hcp iron (space group P6<sub>3</sub>/mmc, #194) was studied in LDA, where its elastic Debye temperature equals 728.5 K. Experiment gives Fe (phase not stated) a Debye temperature of 470 K (low temperature limit).
Within PET-MAD-S 1.6 (machine-learned potential), ordered Ge2Te0.5Se0.5S2 (space group P1) (remark: doubtful: it relaxed to a cell whose proportions differ from the given one's by over 8%) is found to have an elastic Debye temperature of 141.3 K.
Ta<sub>3</sub>LiO<sub>8</sub> (space group Cm, #8) was studied in SevenNet-0 (machine-learned potential), where its elastic Debye temperature equals 360.8 K.
VTiTa<sub>2</sub>Si<sub>4</sub> (space group Pmm2, #25) was studied in PBEsol, where its elastic Debye temperature equals 392.0 K.
CaAu2Al (space group R-3m) was studied in PBEsol, where its elastic Debye temperature equals 213.4 K.
AuK<sub>2</sub>Br<sub>3</sub>Cl (space group Amm2, #38) was studied in PET-MAD-S 1.6 (machine-learned potential), where its elastic Debye temperature equals 146.4 K.
Within PET-MAD-S 1.6 (machine-learned potential), In<sub>2</sub>Ga<sub>3</sub>As<sub>4</sub>Sb (space group Cm, #8) is found to have an elastic Debye temperature of 269.2 K.
AlAuHf (space group P-6m2, #187) was studied in PET-MAD-S 1.6 (machine-learned potential), where its elastic Debye temperature equals 291.5 K.
ScCd2 (space group P6/mmm) was studied in PBEsol, where its elastic Debye temperature equals 280.6 K.
Al<sub>2</sub>GaB<sub>2</sub>Sb<sub>5</sub> (space group Imm2, #44) was studied in PBEsol, where its elastic Debye temperature equals 307.1 K.
Within PBEsol, Tl<sub>2</sub>CaTe<sub>4</sub> (space group Cccm, #66) is found to have an elastic Debye temperature of 136.7 K.
LaLiNaCsI<sub>6</sub> (space group R3, #146) was studied in PBEsol, where its elastic Debye temperature equals 97.25 K.
Na2HgGeTeSSe2 (space group P1) was studied in r²SCAN, where its elastic Debye temperature equals 160.0 K.
Within LDA, Al<sub>2</sub>GaAs<sub>3</sub> (space group Immm, #71) is found to have an elastic Debye temperature of 306.2 K.
Within SevenNet-l3i5+D3(BJ) (machine-learned potential), CaBaGe<sub>4</sub>O<sub>10</sub> (space group P1, #1) is found to have an elastic Debye temperature of 432.0 K.
CaBaGe<sub>4</sub>Se<sub>10</sub> (space group P1, #1) was studied in PBEsol, where its elastic Debye temperature equals 186.1 K.
Zn<sub>2</sub>Ru<sub>2</sub>Nb<sub>3</sub>Hf (space group I4mm, #107) was studied in PET-OMAD-S (machine-learned potential), where its elastic Debye temperature equals 283.6 K.
Within MACE-MPA-0 (machine-learned potential), Pb<sub>3</sub>Si<sub>5</sub> (space group Cm, #8) is found to have an elastic Debye temperature of 181.8 K.
Within HSE12s, In<sub>3</sub>Ti (space group I4/mmm, #139) is found to have an elastic Debye temperature of 289.0 K.
Within MACE-MPA-0 (machine-learned potential), RhZnInO<sub>4</sub> (space group Imma, #74) is found to have an elastic Debye temperature of 393.2 K.
ZnBe<sub>2</sub>MgSe<sub>4</sub> (space group P-42m, #111) was studied in PBEsol, where its elastic Debye temperature equals 325.0 K.
Within PBEsol, WNb<sub>6</sub> (space group C2/m, #12) is found to have an elastic Debye temperature of 248.1 K.
Al<sub>4</sub>HgSb<sub>4</sub>S (space group R3m, #160) was studied in r²SCAN, where its elastic Debye temperature equals 266.6 K.
Within PBEsol, Ru<sub>5</sub>Ge (space group P2/m, #10) (remark: doubtful: it relaxed to a cell whose proportions differ from the given one's by over 8%) is found to have an elastic Debye temperature of 391.7 K.